{"formula": "Zn3FeAlO6", "sg": "R3m, rhombohedral", "xc": "r2SCAN+U", "highest magnetic moment on any atom [μ_B]": 3.69, "saturation magnetisation μ_0M_s [T]": 0.00, "energy change from FM to the most stable non-FM ordering [meV per magnetic atom]": -292}
{"formula": "TcAsP3", "sg": "P-1, triclinic", "xc": "r2SCAN", "crystal density [g/cm3]": 5.27, "energy above the convex hull of competing phases [meV atom⁻¹]": 16, "cohesive energy per atom [eV per atom]": 4.26}
{"formula": "LaO(OH) (lanthanum hydroxide oxide)", "sg": "P21/m, monoclinic", "xc": "r2SCAN", "volume per atom [A^3/atom]": 13.4}
{"formula": "CsCoSn2S6", "sg": "P-31m, trigonal", "xc": "PBE", "magnetic moment per atom [Bohr magnetons per atom]": 0.00}
{"formula": "stronalsite (Na2SrAl4Si4O16)", "xc": "r2SCAN", "magnetic moment per atom [Bohr magnetons per atom]": 0.00}
{"formula": "Mn2O3(OH)", "sg": "Ima2, orthorhombic", "xc": "r2SCAN+U", "modulus of rigidity (G) [GPa]": 49, "elastic modulus [GPa]": 124}
{"formula": "BaCaVO4", "sg": "P4/nmm, tetragonal", "xc": "r2SCAN+U", "magnetic moment per atom [Bohr magnetons per atom]": 0.00}
{"formula": "YIrAl", "sg": "Pnma, orthorhombic", "xc": "r2SCAN", "calculated energy band gap [eV]": 0.00}
{"formula": "Mg2Fe2O5", "sg": "Cmcm, orthorhombic", "xc": "r2SCAN+rVV10", "highest magnetic moment on any atom [μ_B]": 3.80, "saturation magnetisation μ_0M_s [T]": 0.00, "energy change from FM to the most stable non-FM ordering [meV per magnetic atom]": -78}
{"formula": "TbHf2B6", "sg": "P6/mmm, hexagonal", "xc": "PBE", "ΔEf [eV per atom]": -0.83}
{"formula": "Dy2InGe2", "sg": "P4/mbm, tetragonal", "xc": "PBE", "remark": "4f levels left out", "calculated energy band gap [eV]": 0.00}
{"formula": "ordered MnGa0.6Al0.4", "sg": "P4/mmm, tetragonal", "xc": "r2SCAN", "volume per atom [A^3/atom]": 14.0}
{"formula": "CdSiN2", "sg": "Pna21", "xc": "HSE06", "calculated min. direct gap [eV]": 3.35}
{"formula": "Li9Ni2O4F5", "sg": "Immm, orthorhombic", "xc": "HSE06", "calculated min. direct gap [eV]": 4.32}
{"formula": "Ba3Mn4Ni2P6", "sg": "P-3m1, trigonal", "xc": "r2SCAN", "highest magnetic moment on any atom [μ_B]": 3.79, "saturation magnetisation μ_0M_s [T]": 0.00, "magnitude of the spin polarization at the Fermi level [%]": 0.0, "energy change from FM to the most stable non-FM ordering [meV per magnetic atom]": -367}
{"formula": "Y4CuFe2O12", "sg": "P-1", "xc": "r2SCAN+U", "crystal density [g/cm3]": 5.49, "energy above the convex hull of competing phases [meV atom⁻¹]": 67}